Computed values

## NaAu5Zn (space group I-4m2, tetragonal)
MACE-MPA-0 (machine-learned potential) results
lowest optical phonon at the zone centre (negative if imaginary): 22.98 cm⁻¹